Calculated properties

Calculations on Hf2FePtSb2 in I-42d with r²SCAN yield an elastic stiffness C11 of 255 GPa, an elastic stiffness C12 of 106 GPa, an elastic stiffness C13 of 98.7 GPa, an elastic stiffness C33 of 261 GPa, an elastic stiffness C44 of 75.7 GPa and an elastic stiffness C66 of 72.8 GPa.